Computed values

formula	system	method	remark	result
fluorinated rutile TiO2(110), with 5.2 terminal F and 5.2 bridging F per nm²	etch step *TiF2 + *O + HF(g) + H2O(g) → *TiF2-F + *O-H + H2O(g) (HF splitting its H-F bond over TiF2 and O, with H2O as the proton's relay), at a site where one Ti atom starts bonded to O at 1.86, O at 1.90, O at 1.90, O at 2.02, F at 1.97, F at 1.97 Å, 1.15 nm² cell	rev-vdW-DF2//r2SCAN+rVV10	not checked against measurements; sensitive to the slab's thickness; the surface is metastable, as it has a lower form	pre-reaction coadsorption energy of both molecules, negative when bound -0.73 eV; E_rxn, isolated reactants to isolated products 0.61 eV
α-cristobalite SiO2(101) with 4.9 single silanols per nm²	reaction O-H* + Si2Cl6 + H2O → O-Si(SiCl3)Cl2* + HCl + H2O (first ligand exchange; SiCl3 = trichlorosilyl), 1.63 nm² cell	rev-vdW-DF2//r2SCAN+rVV10	not checked against measurements	pre-reaction co-adsorption energy of both molecules, negative if bound -1.27 eV; E(separated products) − E(separated reactants) -0.47 eV; energy of the separated products relative to the separated reactants for the best site identified -0.56 eV; reaction energy ΔEr before product desorption, referenced to the separated reactants -1.42 eV; E_des, both gas-phase products 0.94 eV
H/Ge(111) at a coverage of one H on every top-layer Ge atom	etch step (*Ge)SiH3 + HF(g) + H2O(g) → *GeH + H2O(g) + SiH3F(g) (HF breaking the last Si-Ge back bond, with H2O as the proton's relay), 1.25 nm² cell	r2SCAN+rVV10	not checked against measurements	ΔE_ads of the co-adsorbed reactant pair (negative if favorable) -0.72 eV; E(separated products) − E(separated reactants) -0.84 eV; reaction energy before product desorption (relative to isolated reactants) -1.25 eV; E_des (both gaseous products together) 0.41 eV
a-Si3N4 surface model with 4.3 NH2 sites and 4.3 NH sites per nm²	etch step (*N)2(*NH)Si(NH2) + HF(g) + H2O(g) → (*N)(*NH)SiF(NH2) + *NH + H2O(g) (HF breaking the Si-N back bond (to *N), with H2O as the proton's relay), at the Si that starts bonded to N at 1.71, N at 1.71, N at 1.81 and N at 1.85 Å, whose 1.81 Å bond breaks, 1.16 nm² cell	RPBE//r2SCAN+rVV10	not checked against measurements; one patch of a glass that a learned potential made; one site of one small amorphous model; the surface is metastable, as it has a lower form	ΔE_ads of the co-adsorbed reactant pair (negative if favorable) -1.02 eV; overall reaction energy at the best site identified (reactants and products both separated) -1.76 eV
Si0.5Ge0.5(100)-2×1 with one H saturating the dangling bond of each dimer atom	etch step (*Ge)(*Si)Ge(OH)2 + H2O(g) + H2O(g) → (*Si)Ge(OH)3 + *GeH + H2O(g) (H2O breaking the Ge-Ge back bond, with a second H2O as the proton's relay; once the site has reacted with 1 H2O), at the Ge that starts bonded to O at 1.79, O at 1.80, Si at 2.40 and Ge at 2.44 Å, whose 2.44 Å bond breaks, 1.22 nm² cell	RPBE//r2SCAN+rVV10	not checked against measurements; one random arrangement of the alloy	ΔE_ads of the co-adsorbed reactant pair (negative if favorable) -0.41 eV; E(separated products) − E(separated reactants) 0.75 eV; reaction energy before product desorption (relative to isolated reactants) 0.61 eV; desorption energy of the gas-phase product 0.15 eV
hydroxylated monoclinic HfO2(001), with 7.6 bridging OH per nm²	etch step *Hf + *OH + HF(g) + NH3(g) → *Hf-F + H2O(g) + NH3(g) (HF turning OH into H2O, with NH3 as the proton's relay), 1.06 nm² cell	RPBE//r2SCAN+rVV10	not checked against measurements	pre-reaction coadsorption energy of both molecules, negative when bound -0.74 eV; E_rxn, isolated reactants to isolated products -0.01 eV; ΔE (separated reactants → separated products, best site) -0.57 eV
Si(110), with one H on each top Si atom	etch step (*Si)(*SiH)2SiH + H2O(g) + NH3(g) → (*Si)(*SiH)2Si(OH) + H2(g) + NH3(g) (H2O replacing H, with NH3 as the proton's relay), 1.25 nm² cell	HSE06-D3(BJ)//r2SCAN+rVV10 with a ωB97M-V cluster correction	not checked against measurements	ΔE_ads of the co-adsorbed reactant pair (negative if favorable) -0.56 eV; E(separated products) − E(separated reactants) -0.55 eV; reaction energy before product desorption (relative to isolated reactants) -0.65 eV; E_des (both gaseous products together) 0.09 eV
GaN(0001) with three F for every four top Ga atoms	etch step *GaF2 + *N + HF(g) + H2O(g) → *GaF2-F + *N-H + H2O(g), where F is shared with Ga (HF splitting its H-F bond over GaF2 and N, with H2O as the proton's relay), 1.05 nm² cell	RPBE//r2SCAN+rVV10	not checked against measurements; the polar slab has an unscreened field	pre-reaction coadsorption energy of both molecules, negative when bound -1.88 eV
wurtzite-phase ZnO(10-10) after fluorination, at 11.9 F per nm²	etch step *ZnF + *O + HF(g) + H2O(g) → *ZnF-F + *O-H + H2O(g), where F is shared with Zn and Zn (HF splitting its H-F bond over ZnF and O, with H2O as the proton's relay), at a site with one Zn that starts bonded to O at 1.88, O at 1.93, O at 1.99 and F at 2.05 Å, 1.34 nm² cell	rev-vdW-DF2//r2SCAN+rVV10	not checked against measurements; the surface is metastable, as it has a lower form	ΔE_ads of the co-adsorbed reactant pair (negative if favorable) -1.30 eV; E(separated products) − E(separated reactants) -0.72 eV; reaction energy before product desorption (relative to isolated reactants) -1.65 eV; desorption energy of the gas-phase product 0.92 eV
4H-SiC(0001), with one H on each top Si atom	etch step (*C)SiF3 + HF(g) + H2O(g) → *CH + H2O(g) + SiF4(g) (HF breaking the last Si-C back bond, with H2O as the proton's relay; once the site has reacted with 2 HF), 0.98 nm² cell	RPBE//r2SCAN+rVV10	not checked against measurements; on the hexagonally stacked one of this polytype's two terraces	ΔE_ads of the co-adsorbed reactant pair (negative if favorable) -0.31 eV
cubic bixbyite In2O3(111) with a hydroxylated surface of 3.4 bridging OH/nm²	etch step *In + *OH + HF(g) + NH3(g) → *In-F + H2O(g) + NH3(g) (HF turning OH into H2O, with NH3 as the proton's relay), 1.78 nm² cell	HSE06-D3(BJ)//r2SCAN+rVV10	not checked against measurements	ΔE_ads of the co-adsorbed reactant pair (negative if favorable) -2.01 eV; E(separated products) − E(separated reactants) 0.10 eV; overall reaction energy at the best site identified (reactants and products both separated) -0.38 eV; reaction energy before product desorption (relative to isolated reactants) -1.70 eV